First-principles data

EAM (force field) predicts that trigonal CoAg intermetallic [P-3m1] has a bulk elastic modulus of 143 GPa.